Calculated properties

In the lab, unstrained SiC (zincblende, F-43m) shows an electron mass of 0.31 m_e. We ran DFT-PBEsol on 3C-SiC (F-43m) (+3% uniaxial strain along [110], other dimensions held) and found that its conduction-band effective mass is 0.30 m0.

When a sheet of HfZr3S8 is calculated with AM05, the conduction-band effective mass is 0.42 m0.

When Sr2PbZrO6 (P4/mmm) is calculated with DFT-PBEsol, the conduction-band effective mass is 0.23 m0.

When AlB3N3Sb (Imm2) is calculated with DFT (LDA), the conduction-band effective mass is 0.56 m0.

We ran DFT-r2SCAN on Ag2SO4 (Fddd) (at the lattice parameters of Na2SO4) and found that its conduction-band effective mass is 0.45 m0.

We ran rSCAN on Na2PdC2 (P-3m1) (at 10 GPa) and found that its conduction-band effective mass is 0.19 m0.

We ran DFT-PBEsol on YGa2InN4 (P2/m) (remark: doubtful: the gap is so narrow that the bands may be inverted) and found that its conduction-band effective mass is 0.27 m0.

When GaAl2BN4 (Pmm2) is calculated with r2SCAN+D3(BJ), the conduction-band effective mass is 0.33 m0.

We ran WC on Cd4CCl4 (I4/mmm) and found that its conduction-band effective mass is 0.12 m0.

We ran DFT-r2SCAN on Cs2GeCl6 (Fm-3m) and found that its conduction-band effective mass is 0.67 m0.

We ran DFT-PBEsol on CaYbMg4Bi4 (C2/m) (on the lattice of SrYbMg4Bi4) and found that its conduction-band effective mass is 0.03 m0.

We ran GLLB-SC on Li3Te4TaO12 (P1) (-2.25% biaxial strain in the (001) plane, other dimensions held) and found that its conduction-band effective mass is 1.20 m0.

When CsCl-type CsH (shear strain of +2.25% between the [110] and [001] directions) is calculated with DFT-r2SCAN (remark: doubtful), the conduction-band effective mass is 0.39 m0.

When TaNbO5 (Pmc2_1) is calculated with DFT-PBE (remark: doubtful), the conduction-band effective mass is 0.64 m0.

We ran DFT-r2SCAN on K4CdP2 (R-3m) (under uniaxial strain of -0.8% in the [11-20] direction) and found that its conduction-band effective mass is 0.29 m0.

We ran DFT-PBE on Sn2PbZrO6 (Fm-3m) and found that its conduction-band effective mass is 0.26 m0.

We ran DFT-PBEsol on Pb2HfZrO6 (P4/mmm) (at the lattice parameters of Pb2HfTiO6) and found that its conduction-band effective mass is 0.25 m0.

We ran vdW-DF-C09 on ZrTi3O8 (Cm) (+1.5% biaxial strain in the (010) plane) and found that its conduction-band effective mass is 0.71 m0.

When WMoS3Se (Cm) is calculated with DFT (LDA) (remark: doubtful), the conduction-band effective mass is 0.63 m0.

When PbZnI4 (R-3m) is calculated with PBE+D3(BJ), the conduction-band effective mass is 0.40 m0.

We ran DFT-PBEsol on NaLiS2 (P3m1) and found that its conduction-band effective mass is 0.43 m0.

When AuGaCl4 (C2/m) (at p = 1 GPa) is calculated with PBE+D3(BJ), the conduction-band effective mass is 0.39 m0.

We ran DFT-PBE on GeHf2N4 (Pm) and found that its conduction-band effective mass is 0.41 m0.

We ran DFT-PBE on Sn2PtS5Se (Cm) (biaxially strained by +3% in the (100) plane) (remark: doubtful: the k-points may have missed a band edge, or a crossing of bands) and found that its conduction-band effective mass is 1.17 m0.